DFT results

PdPtSe2 (P42/m, #84)
functional: r2SCAN+rVV10
bulk modulus B: 124 GPa

Cu3PdZn2 (C2/m, #12)
functional: r²SCAN
shear elastic modulus: 44 GPa
Young's modulus E: 121 GPa

Mo12N21Sc4 (Cm, #8)
functional: GGA-PBEsol
shear elastic modulus: 184 GPa
Young's modulus E: 457 GPa

Ba31BrHO31 (I4mm, #107)
functional: r²SCAN
density ρ: 5.83 g/cc
energy above the convex hull of competing phases: 30 meV/atom
E_coh: 5.12 eV atom⁻¹

Sr2As7I (P213), (110) surface
functional: r²SCAN
E_surf: 0.27 J/m2

Fe2Mn6V7 (010) surface (P2/m, #10)
functional: r²SCAN
E_surf: 2.27 J/m2

As2Ga2Se5Yb6 (R-3m, #166)
functional: r2SCAN+rVV10
heat of formation: -1.78 eV atom⁻¹

GeIn2N4Zn (110) surface (Pmn21, #31)
functional: the study of adsorption in HSE06 (starting from r2SCAN's structures)
HSE06 ΔE_ads(O): 2.25 eV
HSE06 ΔE_ads(S): -0.63 eV
HSE06 adsorption energy of O relative to that of S: 2.88 eV